Computed values

Crystal  System  Functional  Remark  d(Co–N) at the transition state for the bond being cleaved [Å]  Length of the forming C-O bond in the transition state [Å]  q_ads(TS), net Bader charge [e]  Change in forward activation energy on including zero-point energy [eV]
reaction Co(Me-amd)2* + O* → Co(Me-amd)* + CH3NC(CH3)(O)NCH3* on Co(0001)  Me-amd: N,N'-dimethylacetamidinate  rev-vdW-DF2  the saddle has no imaginary mode on a rigid slab; the barrier may be too low, as DFT didn't follow the whole path; DFT didn't follow the whole path  3.75  1.56  -1.81  -0.08